DFT results

Calculations on InAl4N2P3 [R3m] (+1% biaxial strain in the (0001) plane) with GW (G₀W₀@r2SCAN) yield a calculated direct band gap of 0.981 eV. With MS0, we obtain for Sn2VS3Te2Se [Cm, monoclinic] a magnetic moment per atom of 0.14 μB per atom. Calculations on AlFeO4 [P21/c, monoclinic] with BEEF-vdW (remark: not the ground state) yield a DOS within ~0.4 eV of E_F of 0.288 states/eV per atom, a degree of spin polarisation around E_F of -51.55 % and a max. atomic spin moment m_s of 2.070 Bohr magnetons. Calculations on NaSe [Cmce, orthorhombic] with DFT (r2SCAN) (remark: doubtful: it relaxed to a cell whose proportions differ from the given one's by over 8%) yield a B_0 of 20 GPa. Calculations on PdPtSi [Amm2, orthorhombic] (under uniaxial strain of +1.5% in the [100] direction) with TPSS yield a calculated band gap of 0.00 eV. Calculations on VMnGaC [P-6m2] with DFT (r2SCAN) yield a magnetic moment per atom of 0.73 μB per atom. Calculations on Si-II with DFT-LDA yield a DOS within ~0.4 eV of E_F of 0.356 states/eV per atom and an energy relative to the Pm-3m phase of -60.57 meV per atom. Calculations on ordered Mg0.5Hg0.5S [Cm, monoclinic] (-2% (001) biaxial strain) with hybrid DFT (HSE06) yield an a-axis length of 13.33 Å, a lattice parameter b of 4.033 Å, a cell length c of 7.188 Å, a ρ_calc of 5.028 g/cm³, a ⟨d_NN⟩ of 2.462 Å and a shortest bond length from Hg to its first coordination sphere of 2.547 Å. Calculations on Li3AsSSe3 [Cm, monoclinic] with PET-OMat-S (machine-learned potential) yield a B_0 of 26 GPa. Calculations on CuAuS [Cmcm, orthorhombic] with SOGGA11 yield a mean atomic volume of 18.8 Å³ per atom. With DFT (PBEsol), we obtain for V3Te2Se2 [C2/m] (spins ferromagnetic) a ΔE_f of -0.58 eV/atom. Calculations on cubic NbSrO3 (+2% (001) biaxial strain) with DFT (r2SCAN) yield a ρ_calc of 5.602 g/cm³, a ⟨d_NN⟩ of 2.196 Å, a shortest bond length from O to its first coordination sphere of 1.996 Å, a longest O–X distance (X = first-shell neighbor) of 2.060 Å and a relative change in the (001) interplanar spacing of -1.161 %. Calculations on In6AuNiCoPd [Pm, monoclinic] (-3% (001) biaxial strain) with DFT (PBEsol) yield a mean atomic volume of 18.5 Å³ per atom. Calculations on Co7V3 [C2/m, monoclinic] (+1% (100) biaxial strain) with DFT (r2SCAN) yield a DOS within ~0.2 eV of E_F of 0.884 states/eV per atom, a strain-induced change in total energy of 3.215 meV per atom and an average in-plane stress (tensile positive) of 4.710 GPa. Calculations on Fe8Ag [I4/mmm] (-3.6% biaxial strain in the (001) plane) with EV93 yield a DOS within ~0.2 eV of E_F of 0.698 states/eV per atom, a degree of spin polarisation around E_F of -46.50 % and a max. atomic spin moment m_s of 2.558 Bohr magnetons. With DFT (r2SCAN), we obtain for Sc4Ba3O9 [R-3, rhombohedral] (-1% (0001) biaxial strain) an average in-plane stress (tensile positive) of -3.014 GPa. With r2SCAN+rVV10, we obtain for C6H18Si2Te [C2/c, monoclinic] a calculated band gap of 4.26 eV. Calculations on Sn2CuYS4 [P2/m, monoclinic] with DFT (PBEsol) (remark: doubtful: the gap is so narrow that the bands may be inverted) yield a directional harmonic mean hole mass ⟨1/m_h*⟩⁻¹ of 0.350 m0. With hybrid DFT (HSE06), we obtain for Hf2NbCr3N6 [P3m1, trigonal] (at 2.5 gigapascals) a calculated band gap of 0.00 eV. With hybrid DFT (HSE06), we obtain for ordered Ga0.5Al0.5P0.25As0.75 [P3m1, trigonal] (under uniaxial strain of -1% in the [0001] direction) an average Poisson strain of 0.179 %. With hybrid DFT (HSE06), we obtain for BaMg2LaFe [P4/mmm] (+1% biaxial strain in the (001) plane) a DOS within ~0.2 eV of E_F of 0.486 states/eV per atom. With DFT (r2SCAN), we obtain for LiNb3O8 [P21/c] a lowest q = 0 optical phonon frequency ν_opt (minus sign if imaginary) of 60.70 cm-1, a mean electronic dielectric constant ε_∞ of 5.161 and an orientationally averaged refractive index in the long-wavelength limit of 2.272. Calculations on Na2SiS3 [C2/m] with DFT (PBEsol) yield a mean electronic dielectric constant ε_∞ of 4.064 and an orientationally averaged refractive index in the long-wavelength limit of 2.016. With WC, we obtain for BaTaSbO6 [P312] (remark: doubtful: it includes the strain energy of another functional's geometry) a ΔE_f of -2.44 eV/atom. Calculations on C9H8BrNS [P-1] with r2SCANh yield a calculated band gap of 2.85 eV. Calculations on SnLi2O3 [Cmc21, orthorhombic] with rigid-ion Morse (force field) (remark: doubtful: it relaxed to a cell whose proportions differ from the given one's by over 8%; without LO-TO splitting) yield a highest phonon wavenumber at q = 0 (without LO–TO splitting) of 770 cm-1. Calculations on PuNTe [P4/nmm, tetragonal] with DFT (r2SCAN) yield a magnetic moment per atom of 1.15 μB per atom. Calculations on C6H8N2O2 [P21/c, monoclinic] (at 2 gigapascals) with optB86b-vdW yield an average electron effective mass of 2.42 m0. Calculations on Ag6Pd2Cr [C2/m, monoclinic] with DFT (PBEsol) yield a ⟨d⟩ from the Ag site to its 12 NNs of 2.827 Å. With r2SCAN+D3(BJ), we obtain for FeTeCl7 [P1, triclinic] (at 8 gigapascals) a directional harmonic mean hole mass ⟨1/m_h*⟩⁻¹ of 1.500 m0 and a max. atomic spin moment m_s of 3.803 Bohr magnetons. Calculations on YZn2O6 [P-31m] (on the lattice of YMn2O6) with DFT-LDA (remark: doubtful: the cells may be in different spin or electronic states, so their differences needn't come from the stated change) yield a DOS within ~0.2 eV of E_F of 1.275 states/eV per atom. Calculations on SrCaZr2O6 [I-42m] with DFT (r2SCAN) yield a mean atomic volume of 13.6 Å³ per atom.